Simulation summary

Crystal & Space group & System & Method & Mean density of states in a window of roughly ±0.4 eV centred on EF [states/eV per atom] \\
\hline
ε-dititanium nitride & P4₂/mnm & Hf replacing Ti, 6.25% Hf & HSE & 0.351 \\
Ba6Ga2O & P21/c & Cs substituting for Ba (site 1 of 3), 1 in 24 & HSE & 0.767 \\